Simulation summary

| Compound | System | Method | Remark | E − E(AbbA BccB), or H − H(AbbA BccB) [meV per unit cell] | Distance from the top atomic plane of the lower layer to the bottom atomic plane of the upper layer [angstrom] |
|---|---|---|---|---|---|
| a parallel bilayer of GaS in AbbA AbbA stacking | under a vertical pressure of 4 GPa, sites lettered from the bottom, anions in capitals | optB86b-vdW | not checked against measurements | 230.13 | 3.293 |